Calculated properties

compound, case, theory, remark, "A_iso(115In) of the atom with the highest spin population, q = +2 [MHz]"
a P vacancy near the interface of Al2O3 on In-terminated InP(001), "7.9 Å into the InP from interface 2, the lower cation-terminated (001) face of InP against Al2O3, at a site bonded to 4 In", HSE06 hybrid DFT, one site in one model; this method missed its lab check, 795.2